We ran r²SCAN on an O atom (bonded to 1 In, 1 Ga and 1 Zn; to 2 In, 1 Ga and 1 Zn without the defect; 2.47 Å from the defect) at interstitial H (charge -1; as a hydroxyl; nearest metals Ga at 2.5 Å, Ga at 2.6 Å, Ga at 2.6 Å, In at 2.8 Å and In at 2.8 Å) in amorphous In-Ga-Zn-O (In:Ga:Zn = 3:2:1) (remark: not checked against measurements; a learned potential made the glass; it may ionize in a larger cell; metals trap two of the electrons, and in HSE06 such forms are almost never as stable as charge +1; includes a lasting rearrangement of the glass; without the cell's charged background, about 0.2 eV higher per unit of positive charge; with the core hole its sign may differ) and found that its initial-state O 1s binding-energy shift (relative to its element's mean in the defect-free film) is 0.05 eV and its initial-state O 1s binding-energy shift (relative to the same atom without the defect) is -0.15 eV.
We ran r²SCAN on an O atom (bonded to 3 In at 2.00 to 2.13 Å) in amorphous In-Ga oxide (In:Ga = 2:1) (defect-free, quenched sample 7) (remark: such values missed their lab check; a learned potential made the glass) and found that its quadrupole coupling C_Q of ¹⁷O is 4.73 MHz and its field-gradient asymmetry η is 0.79.
When Sb on the Ga site in 3C-gallium phosphide (net spin 0 μB at charge 0 and 1 μB at charge -1) is calculated with r²SCAN (remark: one charge would lose its carrier to a band), the mass-weighted displacement ΔQ between the charge states (0/-1) is 4.75 amu^½ Å and the largest displacement of an atom between the charge states (0/-1) is 0.40 Å.
We ran r²SCAN on Mg on Ga's site next to Si on Ga's site in β-Ga2O3 in C2/m (charge 0, on the Ga site with 6 O at 1.94 to 2.07 Å and the Ga site with 4 O at 1.84 to 1.87 Å) and found that its Bader charge of O (one atom 2.8 Å from the defect's centre) is -1.50 e, its Bader charge of O (one atom 2.9 Å from the defect's centre) is -1.51 e, its Bader charge of O (one atom 3.1 Å from the defect's centre) is -1.35 e, its Bader charge of O (one atom 3.2 Å from the defect's centre) is -1.35 e, its Bader charge of O (one atom 3.6 Å from the defect's centre) is -1.35 e and its Bader charge of Ga (one atom 4.0 Å from the defect's centre) is 1.92 e.